Crystal & Space group & Theory & Remark & Formation energy [eV/atom] \\
\hline
InPt$_{2}$Mg & I4/mmm & HSE06 & doubtful: it includes the strain energy of another functional's geometry & -0.84 \\